Simulation summary

At the SCAN+rVV10 level, a Co_Cu center (site 1 of 2) in Cu3BiS4 [I-42m] (16.7% Co doping) shows a density of electronic states g(E) within roughly 0.4 eV on either side of the Fermi level of 0.535 states/eV per atom.
At the SevenNet-0 (machine-learned potential) level, a V_Au^0 center (14-fold site) in Sc5RhAu4 [P4/mmm] (40-atom supercell, referenced to the pure elements) shows a formation energy of 1.55 eV.
At the HISS level, K2TeBr4I2 (001) [C2/m] (slab thickness = 19.3 Å) shows an E_vac − E_CBM of 3.76 eV.
At the SevenNet-l3i5 (machine-learned potential) level, Re2Pd5Cu [I4/mmm] shows a volume of 14.9 A^3/atom.
According to LDA, NbW3S2Se6 [Imm2] has a density of electronic states g(E) within roughly 0.4 eV on either side of the Fermi level of 0.346 states/eV per atom.
According to HISS, La3Bi7 [Cmmm] has a density of electronic states g(E) within roughly 0.2 eV on either side of the Fermi level of 0.434 states/eV per atom.
At the AM05 level, the (110) surface of MgY2Au [P4/mmm] (12.9 Å film) shows a vacuum work function of 2.80 eV.
At the GGA-PBEsol level, a (11-20)-cut slab of MoRuGe (thickness ≈ 8 Å, indices referred to the ordered cell, Pd substituted for the outermost Ru) shows a density of electronic states g(E) within roughly 0.2 eV on either side of the Fermi level of 0.805 states/eV per atom.
At the r²SCAN level, Ta4N5 (100) [I4/m] (slab thickness = 3.4 Å) shows a density of electronic states g(E) within roughly 0.2 eV on either side of the Fermi level of 0.264 states/eV per atom.
According to vdW-DF-cx, a nanosheet of KOsOBr4 [C2/m] (1 layer thick) (remark: doubtful) has a density of electronic states g(E) within roughly 0.2 eV on either side of the Fermi level of 1.143 states/eV per atom and a maximum site-projected spin moment of 0.000 Bohr magnetons.
According to GGA-PBEsol, a Ge_Al center (next to 6 Ag, 7 Al and 1 Y) in YAg5Al7 [C2] (substitution level 1/14) has a density of electronic states g(E) within roughly 0.4 eV on either side of the Fermi level of 0.254 states/eV per atom.
At the r²SCAN level, Ba2Ca2SbBiS [I4mm] shows a theoretical widest band gap in the vicinity of the Fermi level of 0.856 eV and a theoretical energy gap between occupied and unoccupied states of 0.856 eV.
According to SOGGA11, an Ag_Mg center (next to 2 Au, 4 Mg and 6 Pt) in Mg6Pt5Au [P2/m] (substitution level 1/12) has a density of electronic states g(E) within roughly 0.4 eV on either side of the Fermi level of 0.231 states/eV per atom.
According to HSE06, RuZn3 (100) [I4/mmm] (slab thickness = 9.3 Å) has a theoretical bandgap of 0.00 eV.
According to GGA-PBEsol, a (10-10)-cut slab of TiCu2 (around 7 angstroms thick, outermost copper swapped out for iridium) has a vacuum work function of 5.17 eV.
At the HISS level, the (110) surface of CuBO2 [I-42d] (12.2 Å film) shows an E_vac − E_CBM of 2.45 eV.